First-principles data

RuNi4Ga5 [P4/mmm] by r2SCAN+rVV10 -> atomic volume 12.2 Å^3/atom
Ca2LaAlN [P4/mmm, no. 123] by HSE -> D(E) averaged from about 0.4 eV below to about 0.4 eV above E_F 0.624 states/eV per atom
InGa5TeSe5, point defect In_{Ga}^{0} (site 1 of 5) in a sheet, 36-atom cell by LDA -> ionisation energy 5.63 eV
Ir2PdZn4 [I4/mmm], neutral Pd vacancy, 28-atom cell by HSE -> D(E) averaged from about 0.4 eV below to about 0.4 eV above E_F 0.204 states/eV per atom
SrAl2Te4, slab cut parallel to the (100) plane, about 12 Å thick (on the ordered crystal's own axes) by HSE -> ionisation energy 5.96 eV
Y3GeTe2(010) surface [C2/m, no. 12], 12.7 Å film by r²SCAN -> mean distance to the closest neighbouring atom 2.932 Å, distance between the top and bottom atomic planes of the slab 10.90 Å, shortest interatomic contact 2.859 Å
alpha-gallium sesquioxide, point defect H_{O}, 1 in 24 by mBEEF -> calculated widest gap in the density of states around E_F 3.670 eV, calculated HOMO-LUMO gap 0.000 eV; vs observed: undoped Ga2O3 (α, corundum, R-3c): band gap = 5.1 eV
In8Al, slab cut parallel to the (100) plane, about 10 Å thick by HSE -> calculated E_g 0.00 eV